Simulation summary

PW91 gives lithium bismuthate (LiBiO3) (#167) an effective mass of electrons of 0.54 m_e.
vdW-DF-C09 gives a sheet of PtO2 (two layers, turned 180°, O over a deeper O) (remark: doubtful) an electron affinity (EA) of 5.65 eV.
r²SCAN gives Li6O2BrCl (P4/mmm) (2 + 2 superlattice) a density of 2.656 g/cm3, a mean nearest-neighbor separation of 2.099 Å, a lattice parameter a of 3.893 Å, a lattice constant c of 15.60 Å, a mean bond length at the Cl site for 12-fold coordination of 2.732 Å and a mean bond length at the Br site for 12-fold coordination of 2.776 Å.
MACE-MPA-0 (machine-learned potential) gives TiCrN2 (#123) (periodic 1/1 multilayer) a compression modulus of 210 GPa.